First-principles data

Mn6WFe in Amm2 was studied in MACE-MPA-0 (machine-learned potential), where its volume per atom equals 11.8 Å^3/atom.

Within PBEsol+DMFT, Ag substituting for Rh (site 1 of 5) in FeIr3Rh12 in P4/mmm (8.33% Ag) is found to have a largest paramagnetic-state d-shell local moment at long times of 2.780 μ_B and a largest instantaneous d-shell magnetic moment of 2.939 μ_B.

Within r2SCAN+D3(BJ), a neutral vacancy on the titanium sublattice in ZrTiSnS6 in P3m1 (36-atom cell) is found to have an avg. 1NN radial relaxation around the defect (+ outward, − inward) of 0.028 Å and a largest host-atom relaxation distance of 0.122 Å.

A freestanding sheet of cadmium diiodide in R-3m (1 layer) was studied in rVV10, where its harmonic mean of the directional hole effective masses equals 1.967 m_0.

Within DFT-PBEsol, the (10-10) surface of Zr2V3Ir in P63/mmc (13.3 Å film) is found to have a surface energy γ of 2.57 J m-2.

Within DFT-HSE06, a neutral zinc-on-magnesium antisite (4-fold site) in Mg2Zn4S5Te in P3 (36-atom cell) is found to have a calculated maximum bandgap in the neighbourhood of the Fermi energy of 3.287 eV and a calculated HOMO-LUMO gap of 3.287 eV.

Within HSE06+D3, HfZrS4 in C2/c is found to have a calculated band-gap energy of 1.88 eV.

Within HSEsol, the (100) surface of AgAl in C2/m (12.2 Å film) (remark: doubtful: it includes the strain energy of another functional's geometry) is found to have a surface energy γ of 1.28 J m-2.

Within MS0, a neutral vacancy on the palladium sublattice (5-fold site) in La2Pd3AuAs4 in P-4m2 (30-atom cell) is found to have a density of states N(E) averaged over approximately EF ± 0.4 eV of 0.379 states/eV per atom.

Within optPBE-vdW, arsenic on the selenium site (next to 1 Cu and 2 Sb) in BaCu2Sb2Se6 in P-1 (1 in 18) (remark: doubtful: it includes the strain energy of another functional's geometry) is found to have an energy of substitution of 1.19 eV.

Within HISS, Sr4Zn4BiAs3F4 in I4mm is found to have a calculated band-gap energy of 1.44 eV.

Polonium on the tellurium site (next to 4 Ag and 2 Sb) in Ag3SbTe4 in C2/m (1 in 12) was studied in r2SCAN+D3(BJ), where its energy of substitution equals 0.21 eV.

Within DFT-HSE06, Cd4HgSeTe4 in Cm is found to have a calculated maximum bandgap in the neighbourhood of the Fermi energy of 1.024 eV and a calculated HOMO-LUMO gap of 1.024 eV.

Niobium on the molybdenum site in CsVMo2O8 in P-3 (1 in 6) was studied in DFT-r2SCAN, where its lattice parameter a equals 5.706 Å, its unit-cell edge length c equals 8.035 Å, its average distance from the impurity site to the 4 nearest atoms equals 1.848 Å and its ΔV_atom/V_atom equals 0.467 %.

A neutral vacancy on the antimony sublattice (site 2 of 2) in In2Al5As5Sb2 in Cm (42-atom cell, from the pure elements) was studied in r2SCAN+D4 (remark: doubtful: it includes the strain energy of another functional's geometry), where its E_f equals 3.59 eV.

Ta2WMn(110) surface in P4/mmm (8.8 Å film) was studied in DFT-PBEsol, where its density of states N(E) averaged over approximately EF ± 0.2 eV equals 0.896 states/eV per atom.

Within DFT-PBEsol, a neutral aluminum-on-platinum antisite in Pt2CuAl6 in Immm (36-atom cell, from the pure elements) (remark: doubtful) is found to have an E_f of 2.74 eV.

A neutral vacancy on the tin sublattice in ordered Mg0.5Zn1.5SnO4 in C2/m (28-atom cell, from the pure elements) was studied in r2SCAN+D3(BJ)-ATM, where its E_f equals 10.51 eV.

Within DFT-HSE06, the (010) surface of Li2NbO3 in C2/m (13.2 Å film) is found to have a calculated band-gap energy of 1.82 eV.

Within DFT-r2SCAN, the (100) surface of TaNbC2 in P4/nmm (6.3 Å film) is found to have a surface energy γ of 3.34 J m-2.

Lead on the aluminum site (site 2 of 2) in KAlS2 in C2 (1 in 8) was studied in mBJ, where its M_tot per cell equals 1 μ_B and its largest on-site spin moment equals 0.294 μ_B.

TiAuZn2 in F-43m was studied in DFT (LDA), where its density of states N(E) averaged over approximately EF ± 0.2 eV equals 0.513 states/eV per atom and its Fermi-surface average of vF equals 3.926 10⁵ m/s.

Within DFT-PBEsol, a neutral nickel-on-indium antisite in Ni4AuIn in F-43m (24-atom cell, from the pure elements) (remark: not the ground state; doubtful) is found to have an E_f of 1.07 eV.

Within r2SCAN+SOC, La3Te2S in P-3m1 is found to have a density of states N(E) averaged over approximately EF ± 0.4 eV of 0.628 states/eV per atom.